formula, space group, experiment, method, "volume by a learned potential, on a structure that it relaxed and DFT didn't [Å³ per atom]", "formation energy by a learned potential, on a structure that it relaxed and DFT didn't [eV per atom]", "energy above rivals by a learned potential, on a structure that it relaxed and DFT didn't [meV per atom]"
Sr3Al2O6, C2/c, "Sr3Al2O6 (Pa-3): formation enthalpy = -844.79 kcal/mol, or -3.3303 eV/atom (298 K)", "a learned potential, on a structure that the potential relaxed and DFT didn't", 14.10, -3.295, 48
Ho3NTe3, Pnma, -, "a learned potential, on a structure that the potential relaxed and DFT didn't", 29.51, -1.661, 60
Gd2ZrO5, C2/c, -, "a learned potential, on a structure that the potential relaxed and DFT didn't", 13.85, -3.772, 62
CaV3O8, P2_1/m, -, "a learned potential, on a structure that the potential relaxed and DFT didn't", 12.47, -2.639, 22